{"formula": "CoPtNi2Si4", "sg": "Pm", "case": "(001)-plane biaxial strain: -1%", "xc": "r²SCAN", "lattice constant a [Å]": 5.135, "lattice constant b [Å]": 3.350, "lattice constant c [Å]": 5.789, "density [g/cm³]": 8.068, "mean distance to the nearest neighbour [Å]": 2.280, "shortest distance from Si to its first shell of neighbours [Å]": 2.213}
{"formula": "HfMoPt8", "sg": "P-1", "case": "uniaxial [001] strain of -1.2%", "xc": "vdW-DF", "density of states within about 0.2 eV of the Fermi level [states/eV per atom]": 1.075, "energy relative to the unstrained cell [meV/atom]": 1.654, "uniaxial stress, positive in tension [GPa]": -2.785}
{"formula": "Cs2SrGeI6", "sg": "P4/mmm", "case": "at 1.5 GPa", "xc": "PBE", "lattice constant a [Å]": 6.104, "lattice constant c [Å]": 12.15, "density [g/cm³]": 4.354, "mean distance to the nearest neighbour [Å]": 3.236}
{"formula": "Li2PdO2", "sg": "C2/c", "xc": "r²SCAN", "density of states within about 0.4 eV of the Fermi level [states/eV per atom]": 0.418}